monoclinic AlIn₆As₂Sb₅ (Cm), neutral Sb_In (site 5 of 6), 42-atom cell, from the pure elements / DFT (r2SCAN) / defect formation energy: 1.7 eV
monoclinic PtSnTiS₆ (Cm), neutral Tiᵢ, 27-atom cell, from the pure elements / DFT-LDA (remark: doubtful: it includes the strain energy of another functional's geometry) / defect formation energy: -2.4 eV